Task: estimate the DFT (r2SCAN) result for Mo1 Rh6 Sc1 (No. 123).
Answer: ratio of absorption cross-section to particle volume for a small sphere suspended in water at wavelengths of 400 to 700 nm 7.9 μm²/μm³ and ratio of absorption cross-section to particle volume for a small sphere suspended in water at wavelengths of 700 to 1350 nm 2.2 μm²/μm³

Q: What does DFT (r2SCAN) give for Au1 Ga4 Pd3 Sr2 (No. 115)?
A: The absorptive part of the interband relative permittivity at 0.5 eV is 95, the absorptive part of the interband relative permittivity at 0.75 eV is 60, the absorptive part of the interband relative permittivity at 1 eV is 38, the absorptive part of the interband relative permittivity at 1.25 eV is 25, the absorptive part of the interband relative permittivity at 1.5 eV is 21 and the absorptive part of the interband relative permittivity at 2 eV is 11.